DFT results

When a Si dangling bond backed by two O and one Si near the SiO2/Si(001) interface (model 2) (0.9 Å into the amorphous SiO2 from interface 1, total charge 0, reaction: Si-H + HF → Si-F + H2) is calculated with DFT-r2SCAN (remark: one path at one site in one model; not checked against measurements), the transition state (TS) energy with the non-interacting neutral passivated defect and HF gas molecule as the reference is 1.10 eV, the energy of the final configuration relative to an isolated uncharged passivated centre and one HF molecule in vacuum is -1.50 eV and the reaction energy referenced to isolated reactants, with the products fully separated is -1.47 eV.

We ran r²SCAN+rVV10 on a near-interface As dangling bond back-bonded to one Al, one Ga and one In in Al2O3/As-terminated In0.5Ga0.5As(001) (1.0 Å into the In0.5Ga0.5As from interface 2, the lower As-terminated (001) face of In0.5Ga0.5As against Al2O3, total charge 0, reaction: As-H + HF → As-F + H2) (remark: one path at one site in one model; an end point may not be fully relaxed; more than one step, with one saddle converged; not checked against measurements) and found that its transition state (TS) energy with the non-interacting neutral passivated defect and HF gas molecule as the reference is 0.69 eV.

We ran DFT-r2SCAN on a Si dangling bond (backed by two Si and one Ge, a model of the Pb1 centre) near the interface of SiO2 on Si0.75Ge0.25(001) pseudomorphic to Si (1.0 Å into the Si0.75Ge0.25 from interface 1, total charge 0, reaction: Si-H + HF → Si-F + H2) (remark: one path at one site in one model; not checked against measurements) and found that its transition state (TS) energy with the non-interacting neutral passivated defect and HF gas molecule as the reference is 1.40 eV and its reaction energy referenced to isolated reactants, with the products fully separated is -0.85 eV.

When Si dangling bond (two Si and one O back bonds) near the interface of HfO2 on Si(001) with a SiO2 interlayer (0.5 Å into the Si from interface 4, the lower (001) face of Si against SiO2, total charge 0, reaction: among the atoms of Si-H + HF, a step that breaks Si-H, O-H and Hf-F and forms Si-F, Hf-H and H-H) is calculated with RPBE (remark: one path at one site in one model; a more direct path may be much lower; not checked against measurements), the transition state (TS) energy with the non-interacting neutral passivated defect and HF gas molecule as the reference is 1.37 eV.

When a N3≡Ga• dangling bond near the Si3N4/GaN polar-face interfaces (0.6 Å into the GaN from interface 1, the Ga face, (0001), of GaN against Si3N4, total charge 0, reaction: Ga-H + HF → Ga-F + H2) is calculated with HISS (remark: one path at one site in one model; not checked against measurements), the transition state (TS) energy with the non-interacting neutral passivated defect and HF gas molecule as the reference is 1.82 eV, the energy of the final configuration relative to an isolated uncharged passivated centre and one HF molecule in vacuum is 0.85 eV and the reaction energy referenced to isolated reactants, with the products fully separated is -1.31 eV.